First-principles data

r²SCAN+rVV10 on r²SCAN geometries run on reconstructed (001) facet of bare monoclinic HfO2, recoil ejection of O from the surface, O recoil perpendicular to and away from the surface, site 1.59 Å below the outermost atom, 3 O–Hf surface bonds, cell area 1.06 nm², 0 K (remark: not checked against measurements) finished: frozen-atom removal energy (to take neutral O far away with every atom frozen) = 9.96 eV